DFT results

According to r²SCAN+rVV10, a C atom (in C2H6Al; bonded to 3 H and Al; one of 2 alike) of reacted AlHMe2 (split into C2H6Al (on O) and H (on Si)) on amorphous SiO2 with 4.1 OH per nm² (coverage 0.69 per nm²) (remark: one small patch, and a learned potential made the glass; the surface is metastable, as it has a lower form; other products may be lower) has a min. C-H bond distance of 1.09 Å, a distance from C to its farthest bonded H neighbor of 1.10 Å, a d_C-Al of 1.95 Å and a z − z(top heavy atom of the adsorbate-free surface) of 0.8 Å.